First-principles data

[r²SCAN] ordered Mg0.5Cd1.5Sn0.5Si0.5O4 [R3m]: ΔH_mix relative to Mg4SnSiO8 (F-43m) and Cd4SnSiO8 (F-43m) = 27.56 meV atom⁻¹